We ran DFT (PBEsol) on Co8Ge [I4/mmm] and found that its net magnetization is 1.29 μB per atom.
We ran hybrid DFT (HSE06) on L12 Fe3Al [Pm-3m] and found that its net magnetization is 1.92 μB per atom. As measured, Fe3Al (Fm-3m) has a saturation moment per atom of 1.3 μB.
We ran DFT (LDA) on Mn$_{2}$HgC [#166] and found that its net magnetization is 1.07 μB per atom.
We ran PBE+U on SrPdFeF$_{6}$ [#163] and found that its net magnetization is 0.44 μB per atom.
We ran hybrid DFT (HSE06) on V2InO6 [C2/m] (+2.25% biaxial strain in the (001) plane, other dimensions held) and found that its net magnetization is 0.11 μB per atom.
When LaRuCrSi$_{2}$ [#119] is calculated with hybrid DFT (HSE06), the net magnetization is 0.50 μB per atom.
When FePdS$_{2}$ [#187] (at 16 GPa) is calculated with BEEF-vdW (remark: doubtful), the net magnetization is 0.37 μB per atom.
When NpAsS [#129] is calculated with DFT (PBEsol), the net magnetization is 1.20 μB per atom.
We ran rev-vdW-DF2 on MnPd$_{5}$As [#123] (spins 120° spiral) and found that its net magnetization is 0.00 μB per atom.
When EuCo$_{4}$As$_{3}$ [#123] (on the lattice of EuCo4P3) is calculated with DFT (r2SCAN), the net magnetization is 0.90 μB per atom.
We ran DFT (PBEsol) on trichromium silicide (Cr$_{3}$Si) [#225] and found that its net magnetization is 0.20 μB per atom.
We ran rVV10 on AgMnSi [#129] and found that its net magnetization is 0.67 μB per atom.
We ran HISS on UAu$_{2}$Si$_{2}$ [#139] and found that its net magnetization is 0.00 μB per atom.
We ran DFT (r2SCAN) on TiRhCoGe [R3m] (+1.6% biaxial strain in the (0001) plane, other dimensions held) and found that its net magnetization is 0.00 μB per atom.
When Zn$_{5}$CuSiO$_{8}$ [#71] is calculated with r²SCAN+D3(BJ), the net magnetization is 0.07 μB per atom.
When Fe$_{3}$Pd$_{3}$Pt$_{2}$ [#47] (on the lattice of Fe3Pd3Ni2) is calculated with DFT (PBEsol), the net magnetization is 1.25 μB per atom.